DFT results

The (001) surface of KTh4Ni4 (#59) (no spin) was studied in r2SCAN+rVV10, where its specific surface energy equals 0.17 J/m^2.

The (100) surface of BaSi2P2ON6 (#31) was studied in r2SCAN, where its specific surface energy equals 1.51 J/m^2.

Within PBE, the (021) surface of YPb2 (#63) is found to have a specific surface energy of 0.67 J/m^2.

The (110) surface of BaAg2Ge2 (#139) was studied in r2SCAN, where its specific surface energy equals 0.76 J/m^2.

Within r2SCAN, the (110) surface of Cu3Au-type Pt3Pb is found to have a specific surface energy of 1.14 J/m^2.

Within r2SCAN+rVV10, the (01-12) surface of TlZrTe2 (R3m) is found to have a specific surface energy of 0.46 J/m^2.

Within r2SCAN, the (110) surface of Cr3Si-type Mo3Sn is found to have a specific surface energy of 2.35 J/m^2.

Within r2SCAN, the (111) surface of LaPt3 (#221) is found to have a specific surface energy of 1.30 J/m^2.

The (0001) surface of LiRh (#187) was studied in PBE, where its specific surface energy equals 1.23 J/m^2.

The (001) surface of BaTm2NiO5 (P4/mbm) (no spin) was studied in r2SCAN, where its specific surface energy equals 1.61 J/m^2.

Within r2SCAN+rVV10, the (110) surface of cubic ZIS (#227) (remark: may be polar) is found to have a specific surface energy of 0.75 J/m^2.

The (20-21) surface of LaRh3B2 (#191) was studied in r2SCAN+rVV10, where its specific surface energy equals 1.91 J/m^2.

The (0001) surface of TiRe4OsN2 (#164) was studied in r2SCAN, where its specific surface energy equals 2.48 J/m^2.

Within r2SCAN+rVV10, the (0001) surface of CeThN3H (#156) (remark: may be polar) is found to have a specific surface energy of 1.27 J/m^2.

The (0001) surface of CsTi3S6 (#162) (another cut) was studied in PBE, where its specific surface energy equals 0.33 J/m^2.

Within r2SCAN+rVV10, the (100) surface of Fe2PdS6 (#14) is found to have a specific surface energy of 0.60 J/m^2.

The (100) surface of LiPbF3 (#38) was studied in r2SCAN, where its specific surface energy equals 0.51 J/m^2.

The (11-22) surface of Th2N3H (#156) was studied in r2SCAN+rVV10, where its specific surface energy equals 1.09 J/m^2.

The (111) surface of KLaPt4 (#216) was studied in r2SCAN+rVV10, where its specific surface energy equals 1.28 J/m^2.

Within PBE, the (103) surface of SrAu2Si2 (I4/mmm) is found to have a specific surface energy of 0.67 J/m^2.

Within r2SCAN, the (001) surface of LaTiTa5Mo3 (#129) is found to have a specific surface energy of 0.69 J/m^2.

The (001) surface of CsThOs4P4 (P4/mmm) was studied in PBE, where its specific surface energy equals 0.26 J/m^2.

Within PBE, the (001) surface of BaMg2Si2 (#139) is found to have a specific surface energy of 0.74 J/m^2.

The (110) surface of CuBe2 (#227) was studied in PBE, where its specific surface energy equals 2.24 J/m^2.

Within r2SCAN, the (100) surface of LiMgTa4O12 (#65) is found to have a specific surface energy of 1.08 J/m^2.

Within PBE, the (0001) surface of RbNi3Sn5 (#191) (no spin) is found to have a specific surface energy of 0.22 J/m^2.

Within r2SCAN, the (001) surface of ThCr2Si2-type BaRu2As2 is found to have a specific surface energy of 0.68 J/m^2.

The (01-18) surface of Li2La3Rh7 (#166) was studied in r2SCAN, where its specific surface energy equals 1.33 J/m^2.

Within PBE, the (001) surface of PaOS (P4/nmm) is found to have a specific surface energy of 0.39 J/m^2.

Within r2SCAN+rVV10, the (0001) surface of AgBa2O2I (R-3m) is found to have a specific surface energy of 0.53 J/m^2.

Within r2SCAN, the (331) surface of YRh2Sb (Fm-3m) is found to have a specific surface energy of 1.01 J/m^2.

The (001) surface of Cs2GeI4 (I4/mmm) was studied in optB86b-vdW, where its specific surface energy equals 0.14 J/m^2.